According to LAK on r2SCAN geometries, a Ga atom (neighbours O at 1.81, 1.89 and 1.92 Å; H at 1.54 Å; nearest metal Ga at 2.93 Å; 1.54 Å from the defect) at an O vacancy with two H 3.5 and 4.1 Å away (charge 0; as two H on metals; the missing O was bonded to 1 In and 2 Ga; the metals nearest to the vacant site are Ga at 2.0 Å, In at 2.0 Å, Ga at 2.3 Å, In at 3.0 Å and In at 3.5 Å) in amorphous In-Ga oxide (In:Ga = 1:2) (remark: such values missed their lab check; a learned potential made the glass) has a ⁷¹Ga quadrupole coupling constant (C_Q) of -22.7 MHz and an electric field gradient asymmetry parameter of 0.81. According to r2SCAN meta-GGA, H-decorated N_Si near the interface of SiO2 on Si(001), interface model 2 (3.1 Å into the Si from interface 1) (remark: one site in one model; this method missed its lab check) has a Si-H bond length, charge state 0 of 1.492 Å, a silicon–hydrogen harmonic stretching wavenumber, charge state 0 of 2171 cm^-1, an anharmonic Si–H stretching frequency, charge state 0 of 2102 cm^-1, a harmonic ω(Si-D) at charge state 0 of 1562 cm^-1 and an anharmonic stretch wavenumber of the Si-D bond, charge 0 of 1526 cm^-1. According to RPBE//rev-vdW-DF2, the reaction H2* → 2 H* on Ru(10-15) precovered with 1.8 chd per nm² (1.69 nm² cell, chd: 1,3-cyclohexadiene) has an Ea of the reverse step, with the products adsorbed apart as the reference of 0.66 eV and a transition-state energy relative to the gas-phase reactant of -0.33 eV. According to r2SCAN+rVV10, an α-In2Se3-type monolayer of Ga2SSe2 (S-Ga-Se-Ga-Se from the bottom) (the polar form is the one with its fourfold metal below, uniform polarization reversal at fixed lattice, starting with the fourfold metal below and sixfold above, s is the path length over all atoms) (remark: not checked against measurements) has a zX,mid − (zM1 + zM2)/2 at s = 4.3 Å of -0.35 Å. At the PBE0-D3(BJ) on r2SCAN+rVV10 geometries level, the reaction W-O + H2 → W-H + H-O of one molecule with one W-O bond in WO3 in the amorphous state (at one 1.69 Å bond picked as typical, with the attacked W bonded to 5 O, and the leaving O to 1 W) (remark: a learned potential made the glass; its cells are open ones, with large voids) shows a calculated Eg (Γ point, unreacted cell without the molecule) of 4.51 eV and a calculated Γ-point band gap of the supercell in the pre-reaction complex of 4.54 eV. At the r2SCAN meta-GGA level, H interstitial in amorphous Al-Sn-Zn-O (Al:Sn:Zn = 1:2:4) (charge +1, as a hydroxyl whose O is bonded to Zn at 1.97 Å, Sn at 2.15 Å, Zn at 2.24 Å, with the next O 1.64 Å from H) (remark: a learned potential made the glass; this method's wavenumbers just missed their lab check) shows an O-H stretching mode frequency (harmonic) of 2782 cm^-1, a length of the O–H bond of 1.015 Å and a QTAIM charge of H of 0.62 e. According to r2SCAN+rVV10, the reaction O-SiH2Me* + O3 → O-SiH2(OOOMe)* (oxidant's insertion; following O-H* + SiH3Me → O-SiH2Me* + H2; the grafted Si is bonded to one O of the surface) on α-cristobalite SiO2(101) with 4.9 single silanols per nm² (1.63 nm² cell) has a zero-point correction to Ea from the adsorbed state of -0.03 eV, a ZPE correction to the transition state energy, referenced to the separated reactants of 0.00 eV, a zero-point correction to E_ads before reaction of 0.03 eV and a zero-point energy correction to the reaction energy from the separated reactants to the product of 0.18 eV. According to HSE06 on r2SCAN geometries, an O atom (bonded to 4 Zn; 3.97 Å from the defect) at interstitial H (charge +1; as a hydroxyl; nearest metals Ga at 2.4 Å, Zn at 2.4 Å, Zn at 2.5 Å, Zn at 2.9 Å and Zn at 3.0 Å) in a-GaZnO (Ga:Zn = 1:2) (remark: such values missed their lab check; a learned potential made the glass; includes a lasting rearrangement of the glass; the sign means little, as η is near 1) has a ¹⁷O NMR quadrupolar coupling parameter C_Q of -2.33 MHz. According to HSE06 on r2SCAN+rVV10 geometries, P42/nmc tetragonal Hf0.5Zr0.5O2, Ba on 3.12% of cation sites, compensating O vacancies on 1.56% of O sites (clamped to the polar phase's (001) plane at 0% biaxial strain, in its own lowest orientation, one quasi-random Zr16Hf15BaO63 cell) (remark: the same calculation in r2SCAN+rVV10 missed its lab check; the tetragonal cell is distorted, and is tetragonal only on average) has a relative energy with respect to the ferroelectric Pca2_1 film of 55.0 meV per formula unit. At the B3LYP-D4/C-PCM level, the second transition state in the aqueous cleavage of the Si-Si bond of SiF2-Si on an edge of a ten-atom cage cut from silicon and capped with H, as on a (100) face (a cluster model of silicon) by water (helped by H3PO4) (3 further explicit waters, etchant at 1 mol/L, associative path; at this point: Si-Si breaks and 2 H transfers) shows a Si–Si distance to the leaving group of 3.459 Å and an absolute value of the imaginary frequency of 64 cm^-1. At the harmonic transition-state theory on optB88-vdW//rev-vdW-DF2 level, conversion of surface-bound Rh(N,N′-dimethylacetamidinato)(CO)2 into Rh(CH3NC(CH3)NCH2)(CO)2* and an adsorbed H atom on a (111) rhodium surface with 11.4 coadsorbed Al atoms per nm² (1.57 nm² cell, Me-amd: N,N'-dimethylacetamidinate) (remark: the same calculation in rev-vdW-DF2 missed its lab check on clean surfaces' barriers; the layer has a lower arrangement that the search missed; the surface itself rearranges; the search may have missed a lower arrangement of the layer; may be too fast, as any rise to the separated fragments isn't counted) shows a log10 of the probability of reaction per surface impingement from the gas at 300 °C of 0.0. According to r2SCAN on HSE06 geometries, S on N's site next to Sc on Al's site in wurtzite AlN (P63mc) (charge 0, spin 1/2, about Cs symmetry, nucleus: N with 4 Al at 1.87 to 1.91 Å, 5.34 Å from the atom with the most spin) (remark: rough, as it's sensitive to the k-mesh; in a test radical the isotropic part was over 25% off the all-electron value) has an isotropic hyperfine parameter A_iso of ¹⁴N of 5.32 MHz and a nitrogen-14 anisotropic hyperfine parameter (A∥ − a)/2 of 0.18 MHz. At the DFT (PBEsol) level, the band of the O-H stretch of hydrogen-bonded OH bonded to two Hf (the lower in wavenumber of 2 such; one mode per cell) at the reacting site after the step N-H* + MoO2Cl2 → N-MoO2Cl* + HCl on aminated monoclinic HfO2(001) with surface densities of 3.8 bridging NH2/nm² and 3.8 bridging OH/nm² (1.1 nm² cell) (remark: not checked against measurements; the product may have lower forms; rough, from few k-points) shows an infrared intensity per cell, sum of the two in-plane polarizations of 4300 km/mol. At the r2SCAN-D4/SMD//B3LYP-D4 level, the aqueous reaction SiF3-NHSiF3 + OH⁻ (Si–N scission, SiN_x cluster model) (3 further explicit waters, etchant at 1 mol/L, associative path) (remark: this method missed its lab check; ωB97M-V's Si-N barriers are far below those from measured etch rates) shows a maximum Gibbs energy rise from the reactants or any minimum to a later transition state at 25 °C of 71.5 kJ/mol and a log10(k_Eyring/s⁻¹) per bond at 25 °C with 1 mol/L etchant of 0.3. At the r2SCAN meta-GGA level, a Zn atom (bonded to 4 O; 3.69 Å from the defect) at an O vacancy holding one H (charge -1; as H on metal; the missing O was bonded to 1 In and 3 Zn; nearest metals In at 1.6 Å, Zn at 2.0 Å, Zn at 2.0 Å, Zn at 2.2 Å and Zn at 3.1 Å) in amorphous InGaZnO_x (In/Ga/Zn molar ratio 2/1/3) (remark: such values missed their lab check; a learned potential made the glass; it may ionize in a larger cell; metals trap two of the electrons, and in HSE06 such forms are almost never as stable as charge +1) shows a C_Q (e²qQ/h) of ⁶⁷Zn of 11.7 MHz and an electric field gradient asymmetry parameter of 0.77. According to ωB97M-V/SMD//B3LYP-D4, OH⁻-mediated Ge–Si bond breaking with N(CH3)4⁺ participation in the SiGe model compound GeH(SiH3)2-SiH3 in water (3 further explicit waters, etchant at 1 mol/L, its parts already together, direct path with no adduct) (remark: this method missed its lab check; ωB97M-V's barriers for Ge and SiGe are far above those from measured etch rates) has a maximum Gibbs energy rise from the reactants or any minimum to a later transition state at 25 °C of 119.3 kJ/mol and a per-bond log10 TST rate (rate in s⁻¹) for 1 M preassociated etchant at T = 25 °C of -8.1.